Simulation summary

crystal & case & theory & remark & mean reaction energy (from zero up to this coverage) [eV] & mean reaction energy (from 2.4 per nm² up to this coverage) [eV] \\
\hline
Ge(111):H, one H on each top Ge atom, after substituting Cl for 4.8 H per nm² & reaction H(surface) + HCl(g) → Cl(surface) + H2(g), periodic surface cell, 1.25 nm² in area & HSE06//r²SCAN+rVV10 & r2SCAN+rVV10 missed its lab check on metals & -0.45 & -0.38 \\